the gas-phase ion-pair formation e⁻ + PtCp(OH) → PtCp⁺ + OH⁻ + e⁻ was studied in r2SCAN-D4//ωB97X-D3(BJ) (remark: not checked against measurements; a ground state's spin is unsure), where its thermochemical reaction threshold ΔE(0 K) equals 9.45 eV.
A divacancy (V2) (V_Ge–V_Ge) in diamond-cubic germanium (Fd3̄m, no. 227) (at the measured lattice, charge -1, spin 1/2, about Cs symmetry, nucleus: Ge with 3 Ge at 2.47 to 2.49 Å, 4.39 Å from the atom with the most spin) was studied in DD-PBE0 on HSE06 geometries (remark: this charge is never the stable one; may be spin-contaminated), where its Voronoi atomic spin population ρ equals -0.015 electrons.